Os on Hf's site in monoclinic HfO2 [P21/c] (charge 0, spin 1, about C1 symmetry, nucleus: Hf with 7 O at 2.04 to 2.29 Å, 3.35 Å from the atom with the most spin, mean of 2 alike) was studied in r2SCAN on HSE06 geometries (remark: hardly checked against measurements for such a metal; the isotropic part lacks core polarization), where its ¹⁷⁷Hf Fermi contact hyperfine interaction equals 8.87 MHz and its ¹⁷⁷Hf dipolar HFC A<sub>dip</sub> (A∥ = A<sub>iso</sub> + 2A_dip) equals 0.46 MHz.